[r2SCAN meta-GGA] Ga3LaPd2 (P6/mmm): ε_2 at 0.5 eV excluding the intraband (Drude) term = 26, ε_2 at 0.75 eV excluding the intraband (Drude) term = 13, ε_2 at 1 eV excluding the intraband (Drude) term = 13, ε_2 at 1.25 eV excluding the intraband (Drude) term = 19, ε_2 at 1.5 eV excluding the intraband (Drude) term = 22, ε_2 at 2 eV excluding the intraband (Drude) term = 14
[r2SCAN+rVV10] CsKPtSe2 (Imm2): K quadrupolar coupling constant C_Q (absolute value) = 2.11 MHz, maximum potassium nuclear quadrupole resonance (NQR) frequency = 1.18 MHz, electric field gradient (EFG) V_zz at selenium nuclei = -23.6 ×10²¹ V/m², η of the EFG at Se = 0.43